Q: What does PET-OMat-S (machine-learned potential) give for the (001) surface of EuTe (space group Fm-3m) (15.9 Å film)?
A: The γ_surf is 0.30 J/m2.